PET-MAD-S 1.6 (machine-learned potential) gives V2BC (Amm2) a G_Hill of 226.8 GPa, a VRH-averaged elastic modulus E of 535.3 GPa, a ν_H of 0.180, a polycrystalline longitudinal elastic wave velocity v_l of 9.774 km s⁻¹, a transverse acoustic velocity v_T in polycrystalline form of 6.105 km s⁻¹ and an elastic-constant Debye temperature T_D of 980.9 K.